r2SCAN+rVV10//rev-vdW-DF2 gives the reaction Mo((CH3)3CN)2(N(CH3)2)2* → Mo(CH3C(CH2)(CH3)N)((CH3)3CN)(N(CH3)2)2* + H* on Mo(110) precovered with 3.4 N(CH3)2 per nm² (1.75 nm² cell) (remark: the same calculation in rev-vdW-DF2 missed its lab check on clean surfaces' barriers; the layer rearranges into a higher form than its reference, and a lower one may exist) an intrinsic activation energy of the surface step, from the adsorbed reactant of 0.29 eV and an apparent activation energy relative to the gas-phase reactant of -0.40 eV. optB88-vdW//rev-vdW-DF2 gives iodine adatom layer on the NiSi(111) surface exposing both nickel and silicon (slab cell with a surface area of 1.16 nm²) (remark: not checked against measurements) an E_f per adsorbate at 0.9 nm⁻² (average, referenced to I2(g)) of -1.70 eV, an E_f per adsorbate at 1.7 nm⁻² (average, referenced to I2(g)) of -1.71 eV, an E_f per adsorbate at 2.6 nm⁻² (average, referenced to I2(g)) of -1.71 eV, an E_f per adsorbate at 3.5 nm⁻² (average, referenced to I2(g)) of -1.56 eV, an E_f per adsorbate at 4.3 nm⁻² (average, referenced to I2(g)) of -1.49 eV and an E_f per adsorbate at 5.2 nm⁻² (average, referenced to I2(g)) of -1.43 eV. RPBE//rev-vdW-DF2 predicts that dissociation of adsorbed cyclo[C(CHCH2)CHCHCHCH] into cyclo[C(CHCH)CHCHCHCH]* and H* on Rh(111) (remark: not checked against measurements) has a reaction energy for separately adsorbed reactants and products of 0.12 eV. DFT-r2SCAN gives a defect pair of a silicon substitutional and a tantalum vacancy (Si_Ta–Vac_Ta) in alpha-Ta (in the most stable geometry along its diffusion pathway) (remark: a rival form or path lies close; the same calculation in PBEsol missed its lab check) a lowest principal value of the force dipole tensor (positive when it dilates the crystal) of -17.7 eV, a P2, elastic dipole tensor eigenvalue with P1 ≤ P2 ≤ P3 (positive for expansion) of -17.7 eV and a largest eigenvalue of the defect force-dipole tensor (positive when the defect expands the lattice) of -16.8 eV. ωB97M-V//ωB97X-D3(BJ) gives gaseous TaOF (name: fluorooxotantalum) (remark: spin-contaminated) a singlet–triplet electronic energy gap (ET − ES) of 0.28 eV. HSE06 on r2SCAN geometries gives an In atom (neighbours O at 2.05, 2.05 and 2.13 Å; nearest metal Zn at 3.32 Å; 1.98 Å from the defect) with the most spin in its sphere at an O vacancy (charge +1; the missing O was bonded to 2 In and 2 Zn; nearest metals In at 2.0 Å, Zn at 2.1 Å, In at 2.2 Å, Zn at 2.6 Å and Ga at 3.6 Å) in amorphous multicomponent oxide with In, Ga and Zn cations in a mole ratio of 5:1:6 (remark: a learned potential made the glass; this form is never the stable one in HSE06) a l = 0 component of the spin population in the atom's PAW augmentation sphere of 0.149 electrons, a p-projected spin density integrated over the atomic PAW sphere of 0.107 electrons and a d contribution to the atomic spin moment inside the PAW sphere of 0.001 electrons. optB88-vdW//rev-vdW-DF2 gives the reaction AlCl* → Al* + Cl* on Al/Ni-terminated NiAl(110) precovered with 10.7 O per nm² (slab cell with a surface area of 0.94 nm²) (remark: the same calculation in rev-vdW-DF2 missed its lab check on clean surfaces' barriers; the surface itself rearranges; only an estimate, as no saddle converged; the top lies below the separated reactants or products) an intrinsic activation energy of the surface step, from the adsorbed reactant of 1.04 eV and a reverse activation energy relative to the separately adsorbed products of -0.48 eV. DFT-r2SCAN gives Co diffusion along the Σ9 (221)[1-10] symmetric tilt grain boundary in fcc Cu (remark: this method missed its lab check) an activation energy Q for diffusion parallel to [1-10], incl. any defect formation of 1.04 eV, an activation energy Q for diffusion parallel to [11-4], incl. any defect formation of 1.04 eV, an activation energy in the easiest direction minus the bulk value of -0.94 eV and a minimum Qgb plus segregation energy, relative to lattice diffusion of -0.94 eV. LAK on r2SCAN geometries predicts that a Ga atom (neighbours O at 1.90, 1.93, 1.94, 1.98 and 1.98 Å; H at 2.11 Å; nearest metal Ga at 2.98 Å; 2.11 Å from the defect) at interstitial H (charge 0; as H on metal; nearest metals Zn at 1.7 Å, Ga at 2.1 Å, Ga at 2.6 Å, In at 2.9 Å and In at 3.3 Å) in amorphous InGaZnO4 (cooled at 3 K/ps) (remark: a learned potential made the glass; the structure isn't a minimum in HSE06; this form is never the stable one in HSE06) has a l = 0 component of the spin population in the atom's PAW augmentation sphere of -0.004 electrons, a p-projected spin density integrated over the atomic PAW sphere of -0.001 electrons and a d contribution to the atomic spin moment inside the PAW sphere of 0.009 electrons. LAK predicts that Al-for-Hf substitution in the amorphous HfO2 layer of an Ru(0001)-electrode stack (at interface 1, 2.6 Å away from the last atomic plane of the electrode, bonded to 5×O and 3×Ru, 10.5×10¹³ cm⁻²) (remark: one site in one model; includes another atom's leaving its site; includes a wider rearrangement of the stack; far spins add noise; not checked against measurements) has a formation energy at the electrode's Fermi level, against fcc Al and hcp Hf of 1.37 eV. B2GP-PLYP-D3(BJ)//ωB97X-D3(BJ) gives the reaction WHCl(g) + e⁻ → WCl⁺(g) + H⁻(g) + e⁻ (remark: not checked against measurements) a thermochemical threshold at 0 K of 10.30 eV. RPBE//rev-vdW-DF2 predicts that the reaction Al(CH3)Cl2* → Al(CH3)Cl* + Cl* on Al-terminated Al3Ti(110) has an intrinsic activation energy of the surface step, from the adsorbed reactant of 0.21 eV and an apparent activation energy relative to the gas-phase reactant of -0.72 eV. B2GP-PLYP-D3(BJ)//ωB97X-D3(BJ) gives the gas-phase ion-pair formation e⁻ + Hacnac → CH3C(O)CHC(CH3)NH⁻ + CH3⁺ + e⁻ (parent molecule: 4-methylamino-3-penten-2-one) (remark: not checked against measurements) a thermochemical threshold at 0 K of 10.73 eV. RPBE//rev-vdW-DF2 predicts that CH3CHO on the Co/Si-terminated (110) surface of CoSi2 (remark: the same calculation in rev-vdW-DF2 missed its lab check on binding energies) has a harmonic Gibbs free energy of adsorption at 10 Pa and 200 °C of 0.46 eV, a harmonic Gibbs free energy of adsorption at 10 Pa and 300 °C of 0.73 eV and a harmonic Gibbs free energy of adsorption at 10 Pa and 400 °C of 1.01 eV. a collision-limit estimate on CCSD(T)//PBE0-D3(BJ) with Lindemann falloff predicts that the gas-phase reaction N(CH3)3 → CH3N(CH2)CH3 + H (remark: not checked against measurements) has a log10 of the upper-bound rate coefficient in s⁻¹ (300 °C, 100 Pa N2 buffer gas) of -17.6. DFT-r2SCAN predicts that monoclinic P21/c Hf0.5Zr0.5O2 doped with 18.8% Si on the cation sites (zero pressure, one Hf13Zr13Si6O64 SQS) (remark: not checked against measurements; the monoclinic phase is strongly distorted) has a ⟨ε∞⟩ of 4.44. B2GP-PLYP-D3(BJ)//ωB97X-D3(BJ) predicts that the gas-phase dissociation MoMeCl → MoMe + Cl (remark: not checked against measurements) has a ΔE_diss(0 K) of 4.06 eV. PBEsol ΔSCF on r2SCAN+rVV10 geometries gives a surface Hf atom (bonded to 7 O; 1.6 Å below the adsorbate-free surface's top heavy atom) beside intact adsorbed NMe3 on hydroxylated (-111) face of monoclinic-phase HfO2 bearing 2.3 terminal and 2.3 bridging OH groups per square nanometer (at a coverage of 0.76/nm²) (remark: its lab check passed, but had no case like this; less sure for a transition metal in a compound) a Hf 4f7/2 relative binding energy (substrate line set to zero) of 0.29 eV. r2SCAN-D4//ωB97X-D3(BJ) predicts that the gas-phase dissociative electron attachment e⁻ + BMe2F → BMe2⁻ + F (remark: not checked against measurements) has a thermochemical threshold at 0 K of 7.28 eV. DD-PBE0 on HSE06 geometries predicts that Mg on Al's site next to interstitial H in alpha-Al2O3 in R-3c (charge +1, spin 1/2, about C1 symmetry, nucleus: Al with 6 O at 1.83 to 1.99 Å, 1.88 Å from the atom with the most spin) (remark: this charge is never the stable one) has a ²⁷Al nuclear quadrupole coupling constant (NQCC) of -2.78 MHz and an integrated spin magnetization in the atom's Voronoi volume of -0.008 electrons. optB88-vdW//rev-vdW-DF2 predicts that the elementary step CH3CHOH* + * → CH3CHO* + H* on Ir(111) (remark: not checked against measurements) has a reaction energy for separately adsorbed reactants and products of 0.00 eV. ωB97M-V//r2SCAN+rVV10 predicts that the reaction O-H* + SiMe3(NMe2) → O-SiMe3* + HNMe2 (first ligand exchange) on hydroxylated MgO(111), with 13.1 bridging OH per nm² (0.91 nm² cell) (remark: not checked against measurements) has a ΔE_ads before reaction (negative if bound) of -0.65 eV. RPBE ΔSCF on r2SCAN+rVV10 geometries gives a C atom (in C5H5; bonded to H and 2 C, and to W of the surface; C-C 1.47 to 1.48 Å, C-surface W 2.37 Å; one of 2 alike) of the adsorbed product of the step RuCp2 → Ru(C5H5)* + C5H5* on bare W(110) slab (at a coverage of 0.88/nm²) (remark: its lab check passed, but had no case like this; the product may have lower forms) a C 1s binding energy (referenced to the Fermi level, calibrated to one measured line) of 284.20 eV. rev-vdW-DF2 predicts that CCHCH(O)CHCCC adsorbed on the Ru (10-11) facet has a d_min(C–Ru), adsorbate C to surface Ru of 2.02 angstrom, a d_min(O–Ru), adsorbate O to surface Ru of 2.05 angstrom, a r_max(C–C), adsorbate-internal bonds of 1.53 angstrom and a C–O bond length in the adsorbate of 1.46 angstrom.